Br₅K₂Li₃ [C2/m, No. 12], neutral fluorine interstitial defect, relative to the pure elements, supercell of 30 atoms
functional: PBEsol+D3(BJ)
remark: doubtful: it includes the strain energy of another functional's geometry
energy of formation: -1.48 eV

Cu₉NiPt₂ [Cmmm, No. 65], neutral copper vacancy defect (site 3 of 4), relative to the pure elements, supercell of 24 atoms
functional: PET-OMat-S (machine-learned potential)
energy of formation: 1.35 eV

Al₉BaFe₂ [P6/mmm, No. 191], neutral aluminum vacancy defect (2-fold site), relative to the pure elements, supercell of 24 atoms
functional: DFT-PBEsol
energy of formation: 2.80 eV

AuBi₂Y [P4/mmm, No. 123], neutral antisite yttrium on the bismuth sublattice, relative to the pure elements, supercell of 32 atoms
functional: DFT (LDA)
remark: doubtful: it includes the strain energy of another functional's geometry
energy of formation: -1.62 eV

Ni₂Rh₅ [I4/mmm, No. 139], neutral rhodium vacancy defect (site 3 of 3), Ni-rich limit, 35-atom supercell
functional: DFT-r2SCAN
remark: doubtful
energy of formation: 1.72 eV

Ca₄CuIr [C2/c, No. 15], neutral antisite calcium on the copper sublattice, relative to the pure elements, supercell of 24 atoms
functional: DFT-PBEsol
energy of formation: 1.61 eV

TiW [Pmmn, No. 59], neutral tungsten vacancy defect (next to 8 Ti and 6 W), Ti-rich limit, 32-atom supercell
functional: PET-MAD-S 1.6 (machine-learned potential)
energy of formation: 4.69 eV

Rh₂YZn₃ [P6/mmm, No. 191], neutral rhodium vacancy defect, relative to the pure elements, supercell of 36 atoms
functional: DFT (LDA)
remark: doubtful: it includes the strain energy of another functional's geometry
energy of formation: 1.65 eV

Pb₂SeSnTe₂ [P1, No. 1], neutral selenium vacancy defect (next to 3 Pb and 3 Sn), relative to the pure elements, supercell of 24 atoms
functional: PET-MAD-S 1.6 (machine-learned potential)
energy of formation: 2.35 eV

filled skutterudite P₁₂Ru₄Th, neutral ruthenium vacancy defect, relative to the pure elements, supercell of 34 atoms
functional: PET-MAD-S 1.6+D3(BJ) (machine-learned potential)
energy of formation: 5.24 eV

Si₉Sn [I-4, No. 82], neutral tin vacancy defect, Sn-rich limit, 40-atom supercell
functional: DFT-PBEsol
remark: doubtful
energy of formation: 3.64 eV

PtY₃Zn₂ [P-3m1, No. 164], neutral yttrium vacancy defect (8-fold site), relative to the pure elements, supercell of 36 atoms
functional: DFT-HSE06
remark: doubtful: it includes the strain energy of another functional's geometry
energy of formation: 2.39 eV

CaMg2Cu2 [C2/m], neutral Mg-on-Cu antisite, 45-atom cell, from the pure elements
functional: DFT-HSE06
remark: doubtful: it includes the strain energy of another functional's geometry
energy of formation: 0.82 eV

Al₂AsGa₂P₃ [Cmm2, No. 35], neutral antisite aluminum on the arsenic sublattice, relative to the pure elements, supercell of 32 atoms
functional: WC
remark: doubtful: it includes the strain energy of another functional's geometry
energy of formation: 3.58 eV

Rh₃V [P6₃/mmc, No. 194], neutral nitrogen interstitial defect, V-rich limit, 24-atom supercell
functional: DFT-PBEsol
energy of formation: 0.81 eV

Ti4CuGaN2 [P-6m2], neutral Cu interstitial, 32-atom cell, from the pure elements
functional: rMS-RPBEl
remark: doubtful: it includes the strain energy of another functional's geometry
energy of formation: -0.06 eV